DFT results

r2SCAN predicts that CsKKr4Te [P-6m2, #187] has a ρ_calc of 3.36 g/cm³ and an atomization energy per atom of 0.94 eV per atom. r2SCAN gives LaLuSe3 [Cmcm, #63] a ρ_calc of 6.83 g/cm³, a formation energy ΔEcp relative to the most competing phases of -6 meV/atom and an atomization energy per atom of 5.41 eV per atom. r²SCAN+rVV10 gives TlPrAg2Te3 [R3m, #160] a ρ_calc of 7.19 g/cm³ and a formation energy ΔEcp relative to the most competing phases of 49 meV/atom. PBE gives BaYCuS3 [Cmcm] a ρ_calc of 4.58 g/cm³, a formation energy ΔEcp relative to the most competing phases of -71 meV/atom and an atomization energy per atom of 4.87 eV per atom.